Simulation summary

Compound & Theory & Remark & Result \\
\hline
cubic SnF$_3$ (111)/monoclinic Ba$_2$TiO$_4$ (010) & r2SCAN+rVV10 & - & work of separation 1.21 J/m^2; shortest nearest-neighbour distance across the interface 2.08 Å; potential step due to the interface dipole 1.76 eV \\
In$_{0.9375}$Ga$_{0.0625}$As$_{0.9375}$Sb$_{0.0625}$/In$_{0.8125}$Al$_{0.1875}$As$_{0.75}$Sb$_{0.25}$ heterostructure, coherently strained to (001)-oriented InAs & HSE06 with spin–orbit coupling & - & ΔE$_c$ (In$_{0.8125}$Al$_{0.1875}$As$_{0.75}$Sb$_{0.25}$ relative to In$_{0.9375}$Ga$_{0.0625}$As$_{0.9375}$Sb$_{0.0625}$) 0.309 eV; ΔE$_v$ (In$_{0.9375}$Ga$_{0.0625}$As$_{0.9375}$Sb$_{0.0625}$ relative to In$_{0.8125}$Al$_{0.1875}$As$_{0.75}$Sb$_{0.25}$) -0.0753 eV; calculated bandgap of In$_{0.9375}$Ga$_{0.0625}$As$_{0.9375}$Sb$_{0.0625}$ 0.202 eV; calculated bandgap of In$_{0.8125}$Al$_{0.1875}$As$_{0.75}$Sb$_{0.25}$ 0.436 eV \\
rhombohedral BaSiF$_6$ (11$\bar{2}$0)/orthorhombic RuAl$_2$ (001) & r2SCAN+rVV10 with HSE06 band edges & - & ΔE$_v$ (BaSiF$_6$ relative to RuAl$_2$) -6.61 eV; ΔE$_c$ (BaSiF$_6$ relative to RuAl$_2$) 3.11 eV \\
cubic TiN (100)/monoclinic La$_2$SiO$_5$ (010) & r2SCAN+rVV10 & this method failed a lab check: work of separation & work of separation 1.03 J/m^2 \\
P6/mmm LaZn5(0001) on Pm-3m NdZn(111) & r2SCAN+rVV10 & - & work of separation 2.80 J/m^2; shortest nearest-neighbour distance across the interface 2.68 Å; ΔΦ (LaZn$_5$ relative to NdZn) 2.31 eV \\
β-(Al$_x$Ga$_{1-x}$)$_2$O$_3$ (x = 0.75)/β-AlGaO$_3$ heterostructure, coherently strained to (001)-oriented β-Al$_{0.75}$Ga$_{1.25}$O$_3$ & a dielectric-dependent hybrid with spin–orbit coupling & this method failed a lab check: barrier for holes & ΔE$_v$ (β-Al$_{1.5}$Ga$_{0.5}$O$_3$ relative to β-AlGaO$_3$) -0.189 eV \\
cubic Pd (100)/tetragonal Y$_2$BiO$_2$ (001) & r2SCAN+rVV10 & - & work of separation 3.74 J/m^2; shortest nearest-neighbour distance across the interface 3.04 Å; ΔΦ (Pd relative to Y$_2$BiO$_2$) 1.15 eV \\
Pnma LaScO3(100) on P42/mnm SnO2(100) & r2SCAN+rVV10 with HSE06 band edges & - & ΔE$_v$ (LaScO$_3$ relative to SnO$_2$) 0.696 eV; ΔE$_c$ (LaScO$_3$ relative to SnO$_2$) 3.68 eV \\